First-principles data

Compound & Space group & System & Theory & Remark & Phonon frequency (below which 50% of the heat is carried) [THz] & Phonon mean free path (below which 50% of the heat is carried) [nm] \\
\hline
beta-silicon nitride & P6₃/m, no. 176 & hafnium at the silicon position (Hf(Si)), defect charge -2, conc. 1E20 cm-3, temp. 300 K, relaxation-time approx., w/o free-carrier scattering & r2SCAN + T-matrix and Boltzmann transport & this method missed its lab check on dopants that give free carriers; the defect's scattering is probably a little low; this method makes the pure crystal's conductivity far too high & 2.6 & 83 \\